compound	symmetry	theory	remark	E$_{f}$ [eV/atom]
rhombohedral Pb$_{6}$SnSTe$_{6}$	No. 160	WC	doubtful: it includes the strain energy of another functional's geometry	-0.42